DFT results

formula, space group, system, method, remark, ionization energy [eV], experimental value
GaAlN2, R3m, "(11-20) surface, 6.3 Å film", HSEsol, -, 6.57, -
P-gold(I) bromide, -, "two-dimensional structure, number of layers: 1", vdW-DF-cx, -, 5.44, -
AlH3, Pnnm, "(100) surface, 8.1 Å film", DFT-PBEsol, -, 5.44, -
rh-indium oxide(0001) slab, -, 7.4 Å slab, r²SCAN+rVV10, -, 6.89, In2O3 (Ia-3): ionisation energy = 8.15 eV
HgSSbSe2, -, two-dimensional structure, HSE06@PBE, doubtful, 6.08, -
AsBrSb4Te4, -, two-dimensional structure, DFT (r2SCAN), doubtful, 5.40, -
AsPSi2, -, two-dimensional structure, PBE+D3(BJ), doubtful, 5.63, -
monoclinic magnesium metasilicate (MgSiO3), "C2/m, monoclinic", "(001) surface, 22.2 Å slab", PBE+D3(BJ), -, 6.13, -
monoclinic KSb2(010) slab, "C2/m, monoclinic", 6.3 Å slab, DFT-PBE, -, 2.50, -
wurtzite mercury telluride(10-10) slab, "P63mc, hexagonal", 8.0 Å slab, DFT-PBEsol, -, 4.91, HgTe (F-43m): ionisation energy = 5.5 eV (photoelectric threshold)
Bi3S2ScSe2Te2, -, two-dimensional structure, hybrid DFT (HSE06), doubtful, 6.38, -
orthorhombic O4SiSn(010) slab, "Cmmm, orthorhombic", 12.7 Å slab, DFT (r2SCAN), -, 7.56, -
ScAlN2, R-3m, "(11-20) surface, 6.1 Å film", DFT-PBEsol, -, 3.85, -
tetragonal GeO4Si(110) slab, "I41md, tetragonal", 8.6 Å slab, HSE06@PBE, -, 9.84, -
tetragonal K2O7Zn6(110) slab, "P42/mnm, tetragonal", 7.7 Å slab, TPSS, -, 3.27, -
monoclinic Ge5S2Te3(010) slab, "Cm, monoclinic", 4.0 Å slab, DFT-PBE, -, 4.88, -
cubic F4InTi(110) slab, "P-43m, cubic", 7.3 Å slab, DFT-PBE, "doubtful: the cells may differ in a second way, such as a distortion that only some of them made, so their differences needn't come from the stated change", 3.07, -
rhombohedral zinc germanium nitride (ZnGeN2), "R3m, rhombohedral", "(11-20) surface, 8.1 Å slab", vdW-DF2, -, 5.80, -
orthorhombic Ge2N2O(010) slab, "Cmc21, orthorhombic", 5.8 Å slab, DFT-PBEsol, -, 6.45, -
InS, -, sheet, DFT-PBE, -, 6.51, -
rhombohedral Ga2SSe, "R3m, rhombohedral", "two-dimensional structure, 3-layer slab", PBE+D3(BJ), doubtful, 5.90, -
Sn2SiGe3, Cm, "(010) surface, 6.4 Å film, hydrogen-capped", DFT-PBEsol, -, 4.71, -
rhombohedral As2GaIn4Sb3(11-20) slab, "R3m, rhombohedral", 9.0 Å slab, revPBE+D3(BJ), -, 4.65, -
PtNiTe2, R3m, "(11-20) surface, 3.9 Å film", DFT (LDA), -, 5.19, -